Simulation summary

compound; case; functional; remark; result
gaseous SnMe2(SiCl3); name: dimethyl(trichlorosilyl)tin; ωB97M-V//ωB97X-D3(BJ); not checked against measurements; adiabatic ionization energy 6.78 eV
sodium–iodine neutral-atom pair in isolation; zero of energy at infinitely separated atoms, lowest electronic state obtained; scalar-relativistic PBE0; not checked against measurements; "interaction energy (0.2 Å apart) 10331.3 eV; interaction energy (0.25 Å apart) 6369.9 eV; interaction energy (0.3 Å apart) 4233.6 eV; interaction energy (0.35 Å apart) 2955.3 eV; interaction energy (0.4 Å apart) 2101.4 eV; interaction energy (0.45 Å apart) 1518.2 eV"
gas-phase dissociation BMe3(OH2) → BMe2(OH2) + CH3; -; PBE0-D3(BJ)//ωB97X-D3(BJ); not checked against measurements; bond dissociation energy at 0 K 4.11 eV
bare molybdenum(110); reaction pyrrole → C4H4N* + H* (by C-H scission), in-plane cell area 1.12 nm²; RPBE//r2SCAN+rVV10; not checked against measurements; reaction energy (from the separated reactants to the adsorbed products) -1.00 eV
Y replacing Al at the 180° (10-10) DW in wurtzite-phase AlN; zigzag inversion domain boundary IDB*, +2% biaxial strain in the basal plane, charge state 0, one defect per 93 Å² of wall area; r2SCAN+rVV10; not checked against measurements; "binding energy to the wall (positive if they attract) 0.148 eV; size of its energy difference between the two domains 0.000 eV"
amorphous SiO₂ surface carrying 4.1 × 10¹⁴ OH/cm²; "band of the O-H stretch of hydrogen-bonded OH bonded to Si (the 2nd highest in wavenumber of 3 such; one mode per cell) at the reacting site after the step O-H* + SiMe2(NMe2)2 → O-SiMe(NMe2)2* + CH4, 1.5 nm² per periodic cell"; rev-vdW-DF2; "one small patch, and a learned potential made the glass; the product may have lower forms"; mean length of the stretching bonds 0.997 Å
reaction Ir(chd)* → Ir(cyclo[CH2CHCHCHCHCH])* + H* on Ir(211); chd: 1,3-cyclohexadiene; RPBE//rev-vdW-DF2; the barrier may be far too high, as the path may not begin at the reactant's lowest pose; activation barrier from the adsorbed reactant 0.71 eV
the gas-phase reaction Zr(OH) → Zr + OH; -; a collision-limit estimate on ωB97M-V//PBE0-D3(BJ); "not checked against measurements; spin-orbit coupling is treated only roughly; a ground state's spin is unsure"; "log10 of an upper bound on the high-pressure rate constant in s⁻¹ (200 °C) -39.7; log10 of an upper bound on the high-pressure rate constant in s⁻¹ (300 °C) -30.1; log10 of an upper bound on the high-pressure rate constant in s⁻¹ (400 °C) -23.3"
the gas-phase dissociative electron attachment e⁻ + Al(vinyl)2 → Al(vinyl) + C2H3⁻; -; CCSD(T)//ωB97X-D3(BJ); not checked against measurements; thermochemical threshold energy at 0 K 1.54 eV
O-deficient, N-doped tetragonal ZrO₂ (P42/nmc) with 3.12% N on anion sites and 1.56% compensating vacancies on O sites; epitaxially constrained to the polar phase's -2% biaxially strained (001) plane, in its own most stable orientation, Zr₃₂O₆₁N₂ cell; DFT (LDA); not checked against measurements; "shortest edge of the pseudocubic cell 4.920 Å; middle edge of the pseudocubic cell 5.104 Å; longest edge of the pseudocubic cell 5.114 Å"
wurtzite aluminium nitride; H incorporated on the N sublattice, net charge +2 per defect, number density 1 x 10^20/cm^3, scattering by free charge carriers excluded; PBEsol (partly with r2SCAN force constants) + T-matrix and Boltzmann transport; the same calculation in r2SCAN missed its lab check on dopants that give free carriers; "mean phonon-defect scattering rate from the mass change alone (2 THz) 0.029 ns⁻¹; mean phonon-defect scattering rate from the mass change alone (3 THz) 0.14 ns⁻¹; mean phonon-defect scattering rate from the mass change alone (4 THz) 0.40 ns⁻¹; mean phonon-defect scattering rate from the mass change alone (6 THz) 1.9 ns⁻¹; mean phonon-defect scattering rate from the mass change alone (8 THz) 8.1 ns⁻¹; mean phonon-defect scattering rate from the mass change alone (12 THz) 5.7 ns⁻¹"
H-covered Si(110) surface, apart from the reacting sites; reaction Cl* + H* → HCl(g) (recombinative desorption) at two top atoms that surface each other across a trough (Si-Cl and Ge-H), in-plane supercell area 1.25 nm²; r2SCAN+rVV10; this method missed its lab check on barriers; "activation barrier 2.68 eV; reverse barrier (from the adsorbed products) 0.06 eV; overall barrier (largest rise from any state to a later one, desorption included) 2.84 eV"
the gas-phase ion-pair formation e⁻ + Zn(NMe2) → Zn⁺ + NMe2⁻ + e⁻; -; r2SCAN-D4//ωB97X-D3(BJ); not checked against measurements; thermochemical threshold energy at 0 K 9.46 eV
gas-phase fragmentation of the RuClBr₂⁻ anion to Cl⁻ and neutral RuBr₂; -; ωB97M-V//ωB97X-D3(BJ); not checked against measurements; dissociation energy at 0 K 2.71 eV
am-InGaZnO₄; "O atom (bonded to 2 In and 1 Ga; 2.88 Å from the defect) at an O vacancy holding one H (charge +1; as H on metal; the missing O was bonded to 1 In and 3 Zn; nearest metals Zn at 1.8 Å, Zn at 2.0 Å, In at 2.2 Å, Zn at 2.6 Å and Ga at 3.3 Å)"; LAK on r2SCAN geometries; "such values missed their lab check; a learned potential made the glass"; quadrupole coupling C_Q of ¹⁷O 4.38 MHz
bare TiN(100) surface; Hf atom (bonded to 4 N, and to N of the surface) of intact adsorbed Hf(NMe2)4, θ = 0.86 nm⁻²; PBEsol ΔSCF on r2SCAN+rVV10 geometries; "not checked against measurements; less sure for a transition metal in a compound"; core-level Hf 4f7/2 binding-energy shift (relative to Hf bonded to 4 N in gaseous Hf(NMe2)4, after adding the adsorbate-free surface's work function) -1.36 eV